Calculated properties

formula, space group, case, theory, remark, result
monoclinic Ga6Al2P3As5, "Pm, No. 6", "neutral phosphorus vacancy (site 2 of 3), 32-atom cell, from the pure elements", SCAN+rVV10, doubtful: it includes the strain energy of another functional's geometry, energy of formation 3.76 eV
orthorhombic Ca2Ni6Cu3Ag, "Imm2, No. 44", -, PET-OMat-S (machine-learned potential), -, ΔH_f -0.09 eV/atom
orthorhombic V3Mo, "Cmcm, No. 63", -, HSEsol, -, calculated E_g 0.00 eV
tetragonal RbCl2(100) surface, "I4/mmm, No. 139", 9.0 Å film, TASK, -, E_vac − E_CBM 3.37 eV
tetragonal FeNi5(110) surface, "P4/mmm, No. 123", 5.2 Å film, DFT-HSE06, -, work function φ 4.31 eV
tetragonal Fe6CoPt2Ni, "P4mm, No. 99", -, DFT-r2SCAN, -, average volume per atom 12.5 A^3/atom
hexagonal Sc3Ga(10-10) surface, "P6_3/mmc, No. 194", 10.7 Å film, MS0, -, N(E) within ~0.2 eV of E_F 1.415 states/eV per atom
orthorhombic HfTi2N2(010) surface, "Immm, No. 71", 4.1 Å film, HSE12s+SOC, doubtful: it includes the strain energy of another functional's geometry, specific surface energy 2.10 J m-2
cubic Ba2PoMnO6(110) surface, "Fm-3m, No. 225", 5.8 Å film, r2SCAN+rVV10, not the ground state, E_vac − E_CBM 3.19 eV
La2ScAg, P4mm, -, DFT-r2SCAN, -, N(E) within ~0.4 eV of E_F 1.338 states/eV per atom
hexagonal BaPd5, "P6/mmm, No. 191", "palladium-site silver (6-fold site), 1 in 30", DFT-HSE06, -, N(E) within ~0.4 eV of E_F 0.609 states/eV per atom
CuAl2-type Ta2Ni, -, -, DFT (LDA), -, N(E) within ~0.4 eV of E_F 0.954 states/eV per atom
CaNi2Ga2, -, "(100) slab, about 8 Å thick, with Li for the outermost Ca", HISS, -, N(E) within ~0.2 eV of E_F 0.375 states/eV per atom
elemental rubidium, -, "(001) slab, about 11 Å thick, with Cs for the outermost Rb", DFT (LDA), -, work function φ 2.17 eV
LaYPd2, P4/mmm, "neutral H interstitial, 32-atom cell", r2SCAN+rVV10, -, N(E) within ~0.4 eV of E_F 0.707 states/eV per atom
orthorhombic Hf3Co, "Cmcm, No. 63", -, SevenNet-l3i5 (machine-learned potential), -, average volume per atom 19.2 A^3/atom
CaPtGa2, Cmcm, "(001) surface, 6.9 Å film", DFT-PBEsol, -, work function φ 3.95 eV
cubic Ta6AlGe, "Pm-3, No. 200", "neutral aluminum antisite on the germanium site, 32-atom cell, from the pure elements", DFT-PBEsol, -, energy of formation 0.41 eV
RbMg4Sb3, R-3m, "Bi substituting for Mg (4-fold site), 1 in 16", DFT (LDA), doubtful, total spin magnetic moment of the cell 0.323 μ_B; highest spin moment of any atom 0.074 μ_B
RhSn2, I4/mcm, "Ir substituting for Rh, 1 in 8", WC, -, N(E) within ~0.4 eV of E_F 0.385 states/eV per atom
SrCuO6I, P312, "neutral H interstitial, 27-atom cell", DFT-PBEsol, doubtful: two programs disagree under PBEsol, total spin magnetic moment of the cell 5 μ_B; highest spin moment of any atom 0.898 μ_B
RhCoZnAl, F-43m, "(110) surface, 8.2 Å film", DFT-HSE06, doubtful, degree of spin polarisation around E_F -2.94 %
A-type Y2O3, P-3m1, "Nb substituting for Y, 1 in 18", DFT-PBEsol, -, substitution energy 4.88 eV
orthorhombic Y3CTe(110) surface, "Cmcm, No. 63", 14.6 Å film, DFT (LDA), doubtful: it includes the strain energy of another functional's geometry, specific surface energy 1.35 J m-2
monoclinic Zr7TaC4N4, "Pm, No. 6", -, DFT-PBEsol, -, N(E) within ~0.4 eV of E_F 0.319 states/eV per atom
tetragonal NaAlSi(100) surface, "P4/nmm, No. 129", 12.3 Å film, DFT-r2SCAN, -, ionization potential 3.45 eV
hexagonal Ti4AuZnC2(11-20) surface, "P-6m2, No. 187", 7.6 Å film, DFT-PBEsol, -, N(E) within ~0.2 eV of E_F 0.686 states/eV per atom
tetragonal W5Ir4Ni, "P4/mmm, No. 123", -, PET-OMat-S (machine-learned potential), -, C44 195.6 GPa; Poisson's ratio from the Hill-averaged bulk and shear moduli 0.277; longitudinal sound speed in the polycrystalline material 5.141 km s⁻¹; transverse wave speed c_T in a polycrystalline solid 2.854 km s⁻¹; θ_D from elastic constants 385.1 K
Hf2PdAg3, P4mm, "Au substituting for Pd, 1 in 4", DFT-PBEsol, -, substitution energy 0.38 eV
orthorhombic Y2Al(001) surface, "Pnma, No. 62", 14.1 Å film, DFT-r2SCAN, -, work function φ 3.38 eV
orthorhombic RuNi4(010) surface, "Immm, No. 71", 5.3 Å film, DFT-PBEsol, -, work function φ 5.04 eV
CuGaCr4S8, F-43m, "neutral Cr interstitial, 28-atom cell", r2SCAN+rVV10, "not the ground state; doubtful: the moment doesn't fit the electron count, so bands are partly filled on this k-mesh", calculated highest occupied to lowest unoccupied eigenvalue gap 0.000 eV